Computed values

[optB86b-vdW] Sn₄InCuAu₂ (P2/m): theoretical Eg = 0.00 eV
[HSE] B1 aluminum nitride, -3% biaxial strain in the (110) plane: theoretical Eg = 5.42 eV [experiment: unstrained AlN (P63mc): band gap = 6.28 eV]
[TPSS] B1 strontium oxide, at 2 GPa: theoretical Eg = 3.44 eV [experiment: SrO (Fm-3m) at ambient pressure: band gap = 5.8 eV]
[RPBE] In₂Sc₂YN₅ (R3̄m): theoretical Eg = 1.38 eV
[HSE06@PBE] ordered Cs₀.₅Rb₀.₅AlBr₀.₅Cl₂.₅ (Imm2): theoretical Eg = 2.31 eV
[HSE03] SnTiO₄ (Pnc2), -1.6% uniaxial strain along [010]: theoretical Eg = 4.15 eV
[GGA-PBEsol] InCuC₂O₆ (R3̄): theoretical Eg = 0.31 eV
[HSE06@PBE] RbHSO₄ (rubidium hydrogen sulfate) (P2₁/c): theoretical Eg = 7.54 eV